DFT results

N12 gives an Ag-for-Pt substitution in Pt₂PdSi₄ in R3̄m (sublattice concentration 1/8) (remark: doubtful: it includes the strain energy of another functional's geometry) a substitution energy E_sub of 2.77 eV.
rVV10 predicts that In substituting for Mo (next to 1 S, 2 Se and 3 Te) in Mo3S2SeTe3 in Cm (1 in 15) has a substitution energy E_sub of 3.39 eV.
r2SCAN meta-GGA gives an Ag-for-Pd substitution (13-fold site) in Pd₃Ge in I4/mcm (sublattice concentration 1/24) a substitution energy E_sub of 0.72 eV.
PET-OMat-S (machine-learned potential) gives a Re-for-Bi substitution in trirutile-type MgBi₂O₆ (sublattice concentration 1/8) a substitution energy E_sub of -3.91 eV.